DFT results

According to r²SCAN, AlAsGaP (#9) has a bulk modulus of 81 GPa.
According to r²SCAN, Be2CuGaSe4 (#82) has a bulk modulus of 75 GPa.